Calculated properties

Sr$_{5}$Ag$_{2}$F$_{12}$ (C2/m)
functional: DFT-r2SCAN
Ag 4d electron count per atom (filled states): 9.9
VBM-referenced center of mass of the occupied Ag 4d partial DOS: -1.02 eV
F 2p electron count per atom (filled states): 5.8
VBM-referenced center of mass of the occupied F 2p partial DOS: -3.43 eV

Lu$_{3}$CmS$_{6}$ (P2$_{1}$/m)
functional: DFT-r2SCAN
S 3p electron count per atom (filled states): 4.7
VBM-referenced center of mass of the occupied S 3p partial DOS: -2.40 eV